First-principles data

We ran rev-vdW-DF2 on a neutral Pt vacancy (site 2 of 4) in HfPt4Se9Te (P3m1) (45-atom cell) and found that its density of states within about 0.4 eV of the Fermi level is 0.302 states/eV per atom.

When LaMg2Pt (Cmcm) is calculated with LDA, the density of states within about 0.4 eV of the Fermi level is 0.591 states/eV per atom.

We ran HSE06 on LiNa3O4 (Amm2) and found that its density is 2.083 g/cm³, its mean distance to the nearest neighbour is 1.822 Å, its mean distance from Li to its 4 nearest neighbours is 2.013 Å and its mean distance from Na to its 4 nearest neighbours is 2.256 Å.

When a neutral Se-site vacancy (V_Se) (site 1 of 3) in Ga4Se3Te (Pmn2_1) (32-atom host supercell) is calculated with MN12-SX, the theoretical widest gap near the Fermi level is 0.822 eV and the theoretical gap between filled and empty levels is 0.822 eV.

When the (010) surface of Mg2Cd2HgS5 (Cm) (8.2 Å film) is calculated with PBEsol, the electron affinity is 4.18 eV.

We ran PBEsol on Ba2InZn (Fm-3m) and found that its volume is 34.4 Å³ per atom.

When a neutral Nb-on-Mo antisite (site 1 of 2) in NbMo2ReS8 (Pmm2) (24-atom cell) is calculated with rVV10, the density of states within about 0.4 eV of the Fermi level is 0.343 states/eV per atom.

When CdHg2S3 (Imm2) is calculated with vdW-DF3-opt2 (remark: doubtful: it includes the strain energy of another functional's geometry), the energy of formation is -0.38 eV per atom.

When Zn substituting for Mg in MgY4Ga3 (P4/mmm) (1 in 4) is calculated with PBEsol, the density of states within about 0.4 eV of the Fermi level is 0.549 states/eV per atom.

We ran PBEsol on As2BiPSb2Sc6 (C2/m) and found that its density of states within about 0.4 eV of the Fermi level is 0.284 states/eV per atom and its energy of mixing from Sc6As3Sb2Bi and Sc6P3Sb2Bi in the C2/m structure is 0.896 meV/atom.

We ran vdW-DF3-opt1 on ZnHgV2O7 (C2) (remark: doubtful: it includes the strain energy of another functional's geometry) and found that its energy of mixing from Zn2V2O7 and Hg2V2O7 in the C2/m structure is -5.349 meV/atom.

We ran r2SCAN on a Ga-on-Sn substitution (Ga_Sn) in LaPt3Sn (P2) (substitution level 1/6) and found that its lattice constant a is 4.175 Å, its lattice constant b is 6.065 Å, its lattice constant c is 4.179 Å, its mean distance from the doped site to its 5 nearest neighbours is 2.526 Å and its change in volume per atom is -1.324 %.

When FeGaPt2(100) (I4/mmm) (7.8 Å thick) is calculated with PBEsol (remark: doubtful), the spin polarisation near the Fermi level is -52.58 %.

When a neutral S vacancy (next to 2 O) in K2S2O5 (P21/m) (36-atom cell, from the pure elements) is calculated with HSE06 (remark: doubtful: it includes the strain energy of another functional's geometry), the defect formation energy is 3.03 eV.

When Sc6Pd2GaSn3 (I4mm) is calculated with PBEsol, the volume is 19.9 Å³ per atom.

We ran r2SCAN on Ag4Au2In3Sn (Amm2) (remark: doubtful: the cell and its end members may not have kept one structure) and found that its energy of mixing from AuAg2In2 and AuAg2Sn2 in the I4mm structure is 8.324 meV/atom.